Simulation summary

CuAlTeS (Cc) by hybrid DFT (HSE06) -> computed least direct gap 2.49 eV, computed band gap with spin-orbit coupling 2.43 eV, computed least direct gap with spin-orbit coupling 2.43 eV
Y2Pd4ZnSn3 (P-4m2) by DFT (r2SCAN) (remark: metallic, and in good metals electrons carry most of the heat) -> bulk over shear modulus 5.32, longitudinal sound speed 4.05 km/s, transverse sound speed 1.57 km/s, mean sound speed 1.78 km/s, Debye temperature 193 K, minimum lattice thermal conductivity 0.53 W/(m K)
CePtCl6 (C2/m) by r²SCAN+rVV10 -> hole mass (normal to the bc plane) 0.76 m_e
C₁₀H₁₂O₃ (P2₁) by r²SCAN+rVV10 -> electron density of states mass 5.1 m_e, effective density of conduction states at 300 K 2.9e+20 per cm³, distance to the next conduction band 0.04 eV, hole mass 11 m_e, hole density of states mass 14 m_e, effective density of valence states at 300 K 1.3e+21 per cm³
MnTlCs₂Cl₆ (Fm3̄m) by r²SCAN+U+rVV10 -> formation energy -1.74 eV per atom
Nb₃TiN₄ (Pm3̄m) by DFT (r2SCAN) -> field gradient Vzz (Ti) 0.00 ×10²¹ V/m², field gradient Vzz (Nb) 0.76 ×10²¹ V/m², field gradient's asymmetry (Nb) 0.00, quadrupole coupling size (Nb) 5.85 MHz, highest NQR line (Nb) 0.974 MHz
SnZnTeO₆ (P321) by DFT (r2SCAN) -> volume 11.6 Å³ per atom
ZnLiFrS₂ (I4̄m2) by DFT (r2SCAN) -> field gradient Vzz (Zn) 2.81 ×10²¹ V/m², field gradient's asymmetry (Zn) 0.00, quadrupole coupling size (Zn) 8.28 MHz, highest NQR line (Zn) 2.48 MHz, field gradient Vzz (S) 7.69 ×10²¹ V/m², field gradient's asymmetry (S) 0.80
Sn₂La₅O₁₂ (C2/m) by DFT (r2SCAN) -> field gradient Vzz (Sn) 6.11 ×10²¹ V/m², field gradient's asymmetry (Sn) 0.69
ZnBaSe₂ (Pnma) by r²SCAN+rVV10 -> electrons per atom (filled shells, Ba 5p) 6.0, band centre from the valence band top (filled shells, Ba 5p) -12.26 eV, electrons per atom (filled shells, Zn 3d) 10, band centre from the valence band top (filled shells, Zn 3d) -6.28 eV, electrons per atom (filled shells, Se 4p) 5.3, band centre from the valence band top (filled shells, Se 4p) -1.65 eV
TcGd₆O₁₂ (R3̄) by hybrid DFT (HSE06) -> computed band gap 1.62 eV
Ru₂ZrY (P4/mmm) by DFT (r2SCAN) -> reflectance (450 nm) 44 %, reflectance (550 nm) 47 %, reflectance (633 nm) 53 %, reflectance (650 nm) 54 %
Hf₅Sc (Cm) by DFT (r2SCAN) -> field gradient Vzz (Sc) -1.64 ×10²¹ V/m², field gradient's asymmetry (Sc) 0.90, quadrupole coupling size (Sc) 8.70 MHz, highest NQR line (Sc) 1.70 MHz
BiZrY (P4/nmm) by r²SCAN+rVV10 -> mean Bader basin volume (Y) 18.7 Å³, mean Bader basin volume (Zr) 21.3 Å³, mean Bader basin volume (Bi) 39.1 Å³
Ba3Ag2Zn2 (Immm) by DFT (r2SCAN) -> width of hyperbolic range 0.00 eV, mean interband ε2 from 800 to 2500 nm 32
AlMgLa₂Se₅ (Cmc2₁) by r²SCAN+rVV10 -> quadrupole coupling size (Al) 2.99 MHz, highest NQR line (Al) 0.825 MHz
NiDyB₄ (I4/mmm) by DFT (r2SCAN) -> states at the Fermi level 0.28 per eV per atom
ScMgRbTe₃ (P2₁/m) by r²SCAN+rVV10 -> formation energy -1.31 eV per atom
AlLaO₃ (C2/c) by DFT (r2SCAN) -> electron density of states mass 5.7 m_e, effective density of conduction states at 300 K 3.4e+20 per cm³, distance to the next conduction band 0.00 eV, hole mass 3.6 m_e, hole density of states mass 7.3 m_e, effective density of valence states at 300 K 4.9e+20 per cm³
Rb₆GeBr₈ (R3̄) by r²SCAN+rVV10 shifted to the HSE06 gap -> refractive index at long wavelengths 1.77, electronic permittivity 3.13, refractive index at 589 nm 1.82, birefringence at long wavelengths 0.002, birefringence at 589 nm 0.003, Abbe number 21
UEu₃S₆ (R3̄) by r²SCAN+rVV10 -> resistivity times mean free path along worst axis 197 ×10⁻¹⁶ Ω m², spin polarisation of current 100 %
TaZrB₂ (Amm2) by DFT (r2SCAN) -> permittivity at 633 nm (ε1) 5.6, permittivity at 633 nm (ε2) 18
C₃₀H₂₂ (P1̄) by r²SCAN+rVV10 -> shear modulus 4.1 GPa, Young's modulus 10.9 GPa, Poisson ratio 0.33, density 1.32 g/cm³, hydrostatic bulk modulus 10.2 GPa, universal anisotropy index 2.0
Mg3AgAu (Pm-3m) by DFT (r2SCAN) -> states at Fermi level with spin-orbit coupling 0.33 per eV per atom